Relaxed structures from a DFT study of these cases:
- an O vacancy with 2 N in place of 2 O beside it near the interface of orthorhombic Hf0.5Zr0.5O2(100) on amorphous SiO2
- an O vacancy near the interface of orthorhombic Hf0.5Zr0.5O2(100) on amorphous SiO2

They can include metastable forms and reference structures, such as a clean host or a free molecule. Learned potentials proposed many of the starting structures, and made any amorphous part.

A periodic cell (Hf25N2O171Si37Zr25, charge -4), relaxed in r2SCAN:
260
Lattice="11.3069 0 0 0.0483 11.343 0 0 0 25.8547" pbc="T T T"
O 11.199 10.256 0.041
O 2.889 5.972 0.105
O 9.706 7.967 0.071
O 6.751 0.995 0.201
O 9.328 1.848 0.206
O 4.946 7.583 0.201
O 0.394 6.797 0.277
O 7.287 8.765 0.264
O 4.862 4.05 0.351
O 2.466 10.899 0.365
Zr 9.144 4.088 0.879
Zr 2.413 1.849 0.977
Hf 1.112 5.011 1.029
Hf 3.58 9.29 1.085
Zr 11.281 8.589 1.221
Zr 4.632 5.762 1.284
Zr 6.871 10.579 1.332
Hf 10.479 0.645 1.446
Hf 5.909 2.751 1.376
Hf 8.215 7.294 1.536
O 10.992 3.581 1.749
O 8.853 10.803 1.724
O 4.244 1.569 1.766
O 6.584 6.128 1.769
O 1.884 8.422 1.846
O 7.68 3.288 2.418
O 9.087 5.441 2.434
O 5.247 10.066 2.369
O 0.968 1.084 2.458
O 2.056 3.388 2.46
O 3.118 5.57 2.596
O 4.174 7.868 2.65
O 9.925 7.963 2.62
O 11.062 10.261 2.685
O 6.471 0.989 2.775
O 5.239 4.066 2.929
O 0.657 6.13 2.901
O 7.456 8.966 2.858
O 2.997 10.702 3.017
O 9.793 1.634 3.112
Zr 4.59 0.477 3.624
Zr 0.252 2.876 3.624
Zr 7.147 5.208 3.607
Zr 2.411 7.325 3.613
Zr 9.288 9.753 3.716
Hf 7.933 1.85 4.029
Hf 3.447 4.084 4.005
Hf 10.181 6.34 4.003
Hf 5.7 8.526 3.955
Hf 1.264 10.901 3.994
O 3.508 1.991 4.44
O 10.348 4.227 4.516
O 5.751 6.504 4.473
O 1.25 8.81 4.478
O 8.131 11.143 4.553
O 0.523 1.302 5.033
O 5.099 10.319 5.007
O 7.305 3.572 5.09
O 2.763 5.819 5.093
O 9.547 8.155 5.09
O 1.694 3.571 5.236
O 3.925 8.098 5.245
O 6.19 1.299 5.349
O 8.538 5.793 5.292
O 10.75 10.408 5.281
O 6.972 8.795 5.649
O 4.67 4.236 5.719
O 0.19 6.553 5.682
O 2.512 11.102 5.704
O 9.187 2.02 5.756
Zr 2.326 1.83 6.287
Zr 9.128 4.068 6.33
Zr 4.59 6.351 6.27
Zr 0.089 8.634 6.269
Zr 6.873 10.888 6.286
Hf 10.379 0.647 6.626
Hf 1.367 5.173 6.642
Hf 8.147 7.431 6.602
Hf 3.666 9.676 6.6
Hf 5.887 2.902 6.654
O 6.457 6.216 7.087
O 1.938 8.573 7.128
O 4.156 1.748 7.174
O 10.979 4 7.176
O 8.696 10.85 7.175
O 0.846 1.148 7.603
O 5.408 10.248 7.635
O 7.647 3.439 7.745
O 3.146 5.676 7.674
O 9.921 7.965 7.651
O 4.303 7.988 7.849
O 11.047 10.239 7.841
O 2.012 3.407 7.932
O 8.806 5.714 7.889
O 6.55 1.168 7.992
O 0.763 6.287 8.339
O 7.517 8.59 8.298
O 9.775 1.802 8.424
O 5.259 3.968 8.417
O 3.074 10.816 8.375
Zr 6.965 5.245 8.928
Zr 2.533 7.45 8.918
Zr 9.236 9.745 8.906
Zr 4.758 0.644 8.953
Zr 0.207 2.922 8.97
Hf 10.248 6.469 9.219
Hf 1.231 10.843 9.159
Hf 3.444 4.039 9.34
Hf 5.704 8.699 9.296
Hf 7.941 1.954 9.366
O 1.211 8.799 9.645
O 5.761 6.626 9.668
O 10.35 4.404 9.859
O 3.511 1.953 9.955
O 8.329 11.316 9.981
O 0.598 1.232 10.114
O 2.757 5.799 10.218
O 9.582 8.174 10.216
O 5.202 10.481 10.228
O 7.315 3.727 10.439
O 8.447 5.993 10.443
O 10.728 10.383 10.391
O 3.914 8.183 10.506
O 1.613 3.547 10.63
O 6.19 1.482 10.656
O 7.056 8.981 10.935
O 0.109 6.674 11.039
O 4.666 4.259 11.053
O 2.197 10.843 11.147
O 9.179 2.236 11.161
Zr 2.182 1.556 11.508
Zr 9.061 4.306 11.518
Zr 4.402 6.397 11.508
Zr 0.278 8.75 11.514
Hf 10.007 0.431 11.667
Zr 6.752 10.981 11.687
Hf 8.271 7.598 11.828
Hf 1.294 5.316 11.894
Hf 5.904 3.073 12.141
O 6.39 6.417 12.172
Hf 3.305 9.501 12.415
O 10.86 4.028 12.543
O 0.273 1.509 12.624
O 8.482 11.144 12.609
O 3.557 1.097 12.912
N 3.02 5.852 12.876
O 9.921 8.235 12.877
O 8.804 5.859 13.029
O 10.98 10.393 13.007
O 5.238 10.438 13.081
O 6.132 1.321 13.194
O 4.646 7.847 13.205
O 1.9 3.3 13.271
O 7.455 3.861 13.263
Si 0.294 2.906 13.403
O 7.325 8.34 13.53
Si 6.12 7.31 13.558
O 4.575 3.491 13.658
Si 4.819 0.531 13.771
O 0.736 5.919 13.819
Si 10.31 9.322 14.03
Si 7.808 5.216 14.149
N 2.595 9.902 14.13
Si 3.157 3.606 14.378
Si 2.237 6.163 14.365
O 6.511 6.11 14.644
O 11.061 2.728 14.874
O 0.203 8.735 14.924
O 9.14 9.642 15.126
Si 1.817 8.956 15.219
O 2.788 4.898 15.271
O 2.423 7.44 15.34
O 4.76 0.688 15.413
O 2.86 2.392 15.453
O 8.675 4.996 15.51
O 0.326 0.31 15.985
Si 11.08 1.802 16.181
Si 4.081 1.85 16.336
O 9.462 7.379 16.489
O 9.519 1.642 16.586
O 5.065 3.148 16.56
Si 9.157 8.975 16.605
Si 9.392 5.786 16.728
O 1.69 9.547 16.791
O 10.797 5.046 17.074
Si 0.468 10.517 17.163
O 0.561 2.662 17.308
O 7.501 3.059 17.395
O 7.713 9.16 17.396
O 10.343 9.743 17.423
Si 6.028 3.557 17.779
O 3.638 1.424 17.859
Si 8.736 2.173 17.881
Si 11.102 3.833 18.115
O 8.623 5.554 18.124
O 6.074 5.135 18.18
O 0.649 0.075 18.511
O 8.185 0.897 18.69
O 9.767 3.102 18.73
Si 7.038 8.904 18.865
Si 7.325 5.797 19.01
O 5.551 2.709 19.073
O 5.43 9.04 19.175
Si 4.214 1.836 19.332
O 0.687 4.344 19.337
O 7.294 7.373 19.273
O 1.311 6.905 19.694
O 7.751 9.933 19.889
Si 8.437 0.017 20.013
O 0.643 9.4 19.994
Si 0.287 10.958 20.001
O 4.637 0.497 20.11
O 10.033 11.121 20.273
O 3.283 2.659 20.395
O 7.472 5.06 20.433
Si 1.173 5.444 20.384
O 3.11 8.702 20.486
Si 1.561 8.243 20.578
Si 4.717 8.78 20.632
O 2.636 5.092 20.938
O 0.971 0.461 21.145
O 7.891 0.858 21.25
O 5.082 4.35 21.204
Si 3.569 3.896 21.45
O 5.261 7.437 21.35
Si 4.654 0.154 21.702
Si 6.585 4.601 21.704
O 0.172 5.549 21.652
O 5.115 9.944 21.692
O 0.992 7.987 22.072
O 7.233 3.24 22.25
O 3.226 0.353 22.354
Si 7.191 1.646 22.441
O 5.671 1.108 22.512
Si 1.67 0.655 22.584
O 6.522 5.745 22.841
Si 0.438 6.648 22.838
Si 5.495 7.004 22.908
O 3.386 3.656 23.037
O 1.403 2.15 23.136
O 4.101 6.649 23.607
O 10.399 6.795 23.693
O 1.199 10.923 23.678
O 8.025 1.339 23.782
O 1.649 6.231 23.786
O 6.2 8.195 23.751
Si 2.511 2.846 24.163
Si 2.848 6.941 24.65
O 3.3 1.695 24.94
O 2.702 8.473 25.106
Si 7.902 1.844 25.304
Si 10.195 6.454 25.301
Si 5.91 8.619 25.281
Si 1.149 11.081 25.284
O 1.89 3.583 25.501
O 10.727 4.818 25.526
O 7.407 3.35 25.619
O 5.233 10.048 25.626
O 0.615 1.218 25.77
O 8.645 5.886 25.762

A periodic cell (Hf25N2O171Si37Zr25, charge +4), relaxed in r2SCAN:
260
Lattice="11.3069 0 0 0.0483 11.343 0 0 0 25.8547" pbc="T T T"
O 11.145 10.272 0.028
O 6.688 1.058 0.134
O 2.825 6.003 0.128
O 4.904 7.653 0.218
O 9.262 1.846 0.252
O 0.284 6.75 0.307
O 7.22 8.824 0.269
O 4.829 4.082 0.398
O 2.405 10.908 0.368
Zr 2.41 1.819 0.909
Zr 9.082 4.089 0.89
Hf 1.053 4.936 0.852
Hf 3.515 9.275 1.007
Zr 11.258 8.59 1.149
Zr 4.605 5.828 1.228
Zr 6.796 10.69 1.235
Hf 5.895 2.752 1.324
Hf 10.438 0.589 1.399
Hf 8.198 7.38 1.382
O 8.765 10.706 1.744
O 4.232 1.572 1.784
O 10.887 3.675 1.802
O 6.549 6.175 1.849
O 1.823 8.435 1.881
O 7.669 3.311 2.408
O 2.012 3.402 2.425
O 5.323 10.087 2.428
O 0.907 1.075 2.457
O 9.889 7.912 2.546
O 8.866 5.592 2.582
O 6.48 1.016 2.723
O 3.217 5.585 2.651
O 4.136 7.929 2.665
O 11.02 10.213 2.678
O 0.686 6.115 2.949
O 5.275 3.981 3.019
O 7.465 8.616 3.007
O 9.765 1.602 3.098
O 2.994 10.719 3.053
Zr 4.587 0.501 3.586
Zr 0.248 2.837 3.558
Zr 7.024 5.099 3.601
Zr 2.385 7.312 3.57
Zr 9.234 9.684 3.674
Hf 5.616 8.58 3.945
Hf 7.935 1.804 3.969
Hf 3.406 4.064 3.97
Hf 10.278 6.29 3.971
Hf 1.235 10.869 3.954
O 3.463 1.965 4.475
O 10.311 4.224 4.512
O 5.802 6.517 4.492
O 1.238 8.779 4.531
O 8.057 11.087 4.527
O 0.493 1.269 5.038
O 7.287 3.541 5.056
O 2.736 5.8 5.112
O 9.551 8.079 5.053
O 5.038 10.329 5.065
O 1.644 3.551 5.217
O 8.437 5.819 5.234
O 6.133 1.292 5.308
O 3.926 8.071 5.311
O 10.676 10.369 5.26
O 4.662 4.238 5.718
O 0.145 6.508 5.736
O 6.932 8.805 5.721
O 9.147 1.997 5.757
O 2.443 11.056 5.756
Zr 2.29 1.788 6.234
Zr 9.108 4.064 6.234
Zr 4.569 6.315 6.24
Zr 0.039 8.618 6.225
Zr 6.829 10.887 6.237
Hf 10.36 0.615 6.559
Hf 5.875 2.877 6.601
Hf 1.347 5.125 6.598
Hf 8.102 7.411 6.553
Hf 3.641 9.668 6.612
O 4.12 1.768 7.231
O 10.925 3.971 7.189
O 6.415 6.234 7.161
O 1.891 8.572 7.201
O 8.66 10.822 7.159
O 0.802 1.118 7.622
O 7.633 3.433 7.731
O 3.113 5.647 7.68
O 9.839 7.957 7.654
O 5.401 10.234 7.733
O 11.027 10.183 7.829
O 6.519 1.175 7.941
O 1.968 3.369 7.898
O 8.798 5.675 7.878
O 4.265 7.974 7.955
O 9.75 1.725 8.427
O 5.275 3.979 8.403
O 0.725 6.298 8.374
O 7.477 8.537 8.414
O 3.053 10.813 8.416
Zr 2.441 7.443 8.84
Zr 9.155 9.755 8.822
Zr 4.744 0.649 8.901
Zr 0.147 2.872 8.895
Zr 6.983 5.204 8.876
Hf 1.183 10.857 9.102
Hf 3.447 3.989 9.196
Hf 10.181 6.443 9.168
Hf 7.917 1.917 9.3
Hf 5.682 8.715 9.313
O 5.761 6.629 9.804
O 1.254 8.797 9.846
O 10.448 4.453 9.905
O 8.097 11.218 9.902
O 3.526 1.949 9.96
O 0.591 1.221 10.158
O 2.754 5.76 10.194
O 9.595 8.157 10.258
O 10.613 10.44 10.339
O 7.35 3.701 10.43
O 5.026 10.483 10.406
O 1.623 3.509 10.547
O 8.391 5.99 10.471
O 6.193 1.483 10.639
O 3.879 8.189 10.674
O 4.664 4.251 11.002
O 9.268 2.219 11.079
O 6.913 8.935 11.123
O 2.15 10.886 11.107
O 0.177 6.676 11.182
Zr 4.487 6.26 11.34
Zr 11.189 8.738 11.362
Zr 2.211 1.595 11.472
Zr 9.106 4.285 11.489
Hf 10.157 0.529 11.701
Hf 1.337 5.176 11.656
Zr 6.868 11.022 11.683
Hf 3.675 9.881 11.945
Hf 8.017 7.481 12.001
Hf 6.031 3.041 12.102
O 6.134 6.225 12.499
O 11.011 4.176 12.614
O 8.59 11.189 12.57
O 0.361 1.581 12.678
O 2.789 6.077 12.796
O 9.671 8.285 12.837
O 3.544 0.781 12.854
O 11.029 10.277 12.937
O 8.813 5.744 13.012
O 6.144 1.254 13.14
O 2.004 3.433 13.202
O 7.743 3.6 13.225
O 5.267 10.332 13.184
N 3.1 8.381 13.427
Si 0.406 2.986 13.46
O 4.607 3.404 13.489
Si 4.865 0.496 13.808
O 7.216 7.958 13.825
N 2.528 9.37 13.918
Si 10.187 9.318 13.997
Si 6.201 6.766 14.094
Si 8.158 4.866 14.248
Si 3.277 3.625 14.351
Si 3.17 6.587 14.415
O 4.723 7.053 14.599
O 0.113 8.539 14.714
O 11.201 2.837 14.912
O 6.815 5.506 14.887
O 3.124 5.058 15.016
O 9.091 9.658 15.104
O 4.681 0.691 15.396
O 2.876 2.467 15.4
Si 1.551 8.729 15.387
O 9.203 4.853 15.46
O 2.206 7.282 15.524
O 0.308 0.376 15.957
Si 11.098 1.889 16.224
Si 4.056 1.888 16.371
O 9.489 7.377 16.414
O 9.527 1.761 16.523
O 5.061 3.159 16.51
Si 9.078 8.95 16.607
O 1.553 9.605 16.711
Si 9.535 5.791 16.787
Si 0.347 10.618 17.176
O 0.599 2.714 17.34
O 7.484 3.076 17.348
O 10.943 5.185 17.3
O 7.642 9.115 17.346
O 10.284 9.761 17.346
O 3.567 1.45 17.844
Si 6.017 3.568 17.771
Si 8.739 2.224 17.862
O 8.541 5.546 17.998
Si 11.159 3.853 18.229
O 6.035 5.138 18.177
O 0.56 0.123 18.51
O 8.262 0.897 18.619
O 9.765 3.154 18.713
Si 6.987 8.895 18.856
O 5.524 2.677 19.019
Si 7.306 5.802 18.987
O 5.38 9 19.144
Si 4.176 1.844 19.337
O 7.309 7.377 19.256
O 0.769 4.226 19.466
O 1.288 6.86 19.687
O 7.693 9.975 19.816
O 0.626 9.371 19.881
Si 8.425 0.029 19.97
Si 0.245 10.919 20.006
O 4.575 0.491 20.091
O 10 11.062 20.295
O 3.265 2.69 20.388
O 7.49 5.062 20.404
Si 1.201 5.421 20.431
Si 1.524 8.224 20.535
O 3.064 8.704 20.469
Si 4.669 8.769 20.608
O 2.666 5.147 21.02
O 0.987 0.399 21.121
O 7.885 0.922 21.171
O 5.11 4.338 21.174
O 5.197 7.422 21.339
Si 3.597 3.916 21.436
Si 4.654 0.141 21.68
Si 6.604 4.617 21.684
O 0.162 5.527 21.67
O 5.1 9.929 21.661
O 0.941 8.001 22.041
O 7.241 3.268 22.277
O 3.245 0.343 22.391
Si 7.19 1.669 22.383
Si 1.68 0.615 22.546
O 5.683 1.098 22.481
O 6.495 5.758 22.835
Si 0.384 6.668 22.797
Si 5.46 7.003 22.879
O 3.424 3.645 23.035
O 1.411 2.104 23.13
O 8.033 1.345 23.743
O 4.076 6.678 23.652
O 10.337 6.787 23.666
O 6.16 8.206 23.743
O 1.183 10.901 23.663
O 1.559 6.272 23.827
Si 2.525 2.822 24.092
Si 2.793 6.948 24.624
O 3.31 1.712 24.964
Si 7.889 1.875 25.23
Si 10.14 6.434 25.238
O 2.62 8.472 25.161
Si 5.854 8.667 25.233
Si 1.102 11.092 25.239
O 1.858 3.562 25.444
O 10.642 4.771 25.47
O 7.406 3.381 25.613
O 5.179 10.094 25.632
O 0.566 1.219 25.779
O 8.602 5.883 25.814
O 9.638 7.979 25.85

A periodic cell (Hf25N2O171Si37Zr25, charge +3, net moment 1 μB), relaxed in r2SCAN:
260
Lattice="11.3069 0 0 0.0483 11.343 0 0 0 25.8547" pbc="T T T"
O 9.654 7.969 0.01
O 11.176 10.269 0.024
O 6.699 1.041 0.176
O 2.838 6.002 0.193
O 4.9 7.649 0.236
O 9.274 1.821 0.251
O 7.226 8.806 0.291
O 4.838 4.074 0.449
O 0.289 6.731 0.351
O 2.431 10.913 0.39
Zr 2.439 1.819 0.928
Zr 9.097 4.07 0.919
Hf 1.059 4.92 0.902
Hf 3.522 9.282 1.076
Zr 11.287 8.589 1.155
Zr 4.626 5.829 1.274
Zr 6.825 10.675 1.279
Hf 10.461 0.583 1.417
Hf 5.907 2.738 1.369
Hf 8.223 7.366 1.409
O 4.253 1.541 1.804
O 10.904 3.638 1.823
O 8.796 10.686 1.757
O 6.572 6.161 1.879
O 1.832 8.413 1.932
O 7.697 3.285 2.438
O 2.037 3.39 2.448
O 0.941 1.057 2.469
O 5.356 10.056 2.468
O 8.893 5.571 2.597
O 9.929 7.889 2.561
O 3.27 5.562 2.72
O 4.157 7.904 2.682
O 11.047 10.199 2.686
O 6.5 0.992 2.757
O 0.723 6.062 2.976
O 7.499 8.595 3.026
O 3.023 10.675 3.049
O 9.789 1.575 3.116
O 5.307 3.937 3.067
Zr 4.617 0.468 3.619
Zr 0.278 2.811 3.593
Zr 7.054 5.069 3.639
Zr 2.417 7.283 3.613
Zr 9.272 9.655 3.702
Hf 7.961 1.777 4.008
Hf 3.434 4.032 4.022
Hf 10.31 6.257 3.999
Hf 5.646 8.547 3.976
Hf 1.262 10.843 3.97
O 3.49 1.931 4.487
O 10.333 4.191 4.535
O 5.816 6.481 4.517
O 1.257 8.749 4.549
O 8.091 11.055 4.549
O 0.52 1.235 5.044
O 7.31 3.512 5.084
O 9.581 8.047 5.075
O 5.063 10.296 5.088
O 1.67 3.515 5.239
O 2.76 5.772 5.184
O 8.465 5.789 5.239
O 6.171 1.254 5.334
O 3.94 8.04 5.304
O 10.711 10.335 5.276
O 6.956 8.765 5.73
O 9.176 1.967 5.778
O 4.675 4.198 5.763
O 0.174 6.465 5.76
O 2.465 11.014 5.758
Zr 2.329 1.749 6.264
Zr 9.127 4.038 6.271
Zr 4.585 6.296 6.281
Zr 0.083 8.58 6.252
Zr 6.858 10.852 6.274
Hf 10.377 0.575 6.581
Hf 5.879 2.828 6.649
Hf 8.132 7.378 6.577
Hf 3.663 9.629 6.635
Hf 1.378 5.082 6.659
O 4.16 1.666 7.23
O 10.958 3.926 7.223
O 6.446 6.178 7.152
O 1.923 8.523 7.22
O 8.682 10.791 7.19
O 0.829 1.076 7.615
O 7.645 3.385 7.74
O 9.885 7.919 7.672
O 3.164 5.593 7.795
O 5.433 10.179 7.753
O 11.036 10.153 7.847
O 2.041 3.316 7.902
O 8.825 5.62 7.87
O 4.29 7.923 7.909
O 6.552 1.103 7.972
O 9.781 1.7 8.45
O 0.773 6.214 8.391
O 7.519 8.489 8.396
O 3.086 10.768 8.425
O 5.276 3.892 8.45
Zr 0.223 2.788 8.891
Zr 6.988 5.162 8.879
Zr 2.502 7.37 8.894
Zr 9.199 9.714 8.88
Zr 4.772 0.588 8.956
Hf 1.22 10.752 9.117
Hf 10.205 6.467 9.177
Hf 7.951 1.857 9.324
Hf 3.459 3.98 9.322
Hf 5.705 8.676 9.31
O 5.711 6.572 9.735
O 1.251 8.719 9.77
O 3.592 1.903 10.023
O 10.588 4.437 10.047
O 8.245 11.199 9.996
O 0.621 1.115 10.13
O 9.596 8.177 10.297
O 7.341 3.65 10.406
O 2.696 5.744 10.45
O 8.466 5.924 10.409
O 10.704 10.346 10.407
O 5.025 10.411 10.448
O 1.639 3.376 10.479
O 6.231 1.382 10.626
O 3.877 8.132 10.577
O 0.06 6.716 10.968
O 6.962 8.9 11.019
O 9.193 2.161 11.136
O 4.7 4.267 11.054
O 2.171 10.713 11.13
Zr 4.574 6.322 11.411
Zr 2.188 1.469 11.467
Hf 0.912 5.041 11.451
Zr 0.119 8.724 11.479
Zr 9.014 4.232 11.552
Hf 10.059 0.415 11.71
Zr 6.816 10.921 11.745
Hf 8.239 7.506 11.861
Hf 6.017 2.969 12.032
Hf 3.636 9.653 12.075
O 6.461 6.245 12.182
O 10.815 3.893 12.584
O 8.539 11.074 12.636
O 0.332 1.431 12.661
O 3.451 0.709 12.874
O 9.878 8.181 12.892
O 8.836 5.758 13.031
N 2.167 8.225 12.954
O 11.021 10.279 13.021
O 6.122 1.206 13.123
O 1.948 3.292 13.08
O 7.543 3.733 13.238
O 4.663 7.584 13.187
O 0.993 5.862 13.284
O 5.205 10.345 13.29
Si 0.367 2.838 13.435
O 4.583 3.192 13.406
Si 6.153 7.093 13.617
O 7.306 8.178 13.57
Si 4.787 0.554 13.807
O 3.385 5.429 13.762
N 2.406 9.277 13.829
Si 2.233 6.631 13.893
Si 3.262 3.804 14.01
Si 10.241 9.27 14.065
Si 7.9 5.071 14.21
O 6.531 5.883 14.651
O 11.26 2.741 14.927
O 0.125 8.602 14.938
O 9.111 9.622 15.151
O 4.503 1.01 15.339
O 2.927 3.158 15.446
O 2.266 7.217 15.4
Si 1.659 8.73 15.372
O 8.785 4.962 15.543
O 0.386 0.326 16.003
Si 11.132 1.822 16.252
Si 4.045 2.289 16.294
O 5.199 3.408 16.495
O 9.485 7.366 16.475
O 9.557 1.707 16.561
Si 9.164 8.955 16.662
O 1.751 9.578 16.719
Si 9.449 5.78 16.81
O 10.86 5.036 17.11
Si 0.505 10.547 17.196
O 0.623 2.65 17.374
O 7.567 3.188 17.376
O 10.425 9.713 17.378
O 7.755 9.17 17.453
O 3.536 1.801 17.754
Si 6.114 3.711 17.802
Si 8.748 2.234 17.867
Si 11.153 3.829 18.182
O 8.699 5.609 18.209
O 6.167 5.269 18.253
O 0.781 0.015 18.542
O 8.116 0.962 18.606
O 9.803 3.102 18.748
Si 7.047 8.952 18.93
O 5.555 2.808 19.017
Si 7.415 5.892 19.124
O 5.42 8.984 19.13
Si 4.172 2.004 19.266
O 0.759 4.324 19.382
O 7.423 7.466 19.406
O 1.24 6.917 19.701
O 7.646 10.082 19.912
Si 8.403 0.13 19.958
O 4.517 0.591 19.954
Si 0.261 10.954 20.016
O 0.533 9.385 20.095
O 10.006 11.187 20.083
O 3.281 2.792 20.377
Si 1.185 5.462 20.413
O 3.05 8.738 20.407
O 7.532 5.131 20.533
Si 1.523 8.243 20.595
Si 4.657 8.803 20.574
O 2.658 5.211 21.004
O 0.896 0.482 21.165
O 8.005 1.056 21.194
O 5.114 4.424 21.22
O 5.162 7.483 21.369
Si 4.622 0.23 21.545
Si 3.597 3.993 21.451
O 5.061 10.019 21.565
O 0.172 5.514 21.681
Si 6.598 4.684 21.772
O 1.06 7.937 22.126
O 3.23 0.444 22.29
O 5.684 1.162 22.33
Si 7.193 1.727 22.382
O 7.218 3.331 22.375
Si 1.672 0.676 22.549
Si 0.426 6.616 22.844
O 6.466 5.834 22.909
Si 5.419 7.072 22.912
O 3.406 3.695 23.043
O 1.402 2.151 23.161
O 4.04 6.724 23.677
O 10.367 6.762 23.692
O 1.248 10.93 23.671
O 7.969 1.337 23.762
O 6.11 8.29 23.756
O 1.565 6.197 23.905
Si 2.534 2.852 24.115
Si 2.777 6.944 24.689
O 3.326 1.726 24.959
O 2.575 8.465 25.225
Si 7.884 1.861 25.258
Si 10.156 6.416 25.269
Si 5.847 8.682 25.275
Si 1.136 11.097 25.252
O 1.883 3.569 25.48
O 10.656 4.753 25.502
O 7.412 3.368 25.649
O 5.178 10.101 25.697
O 0.591 1.221 25.795
O 8.619 5.867 25.836
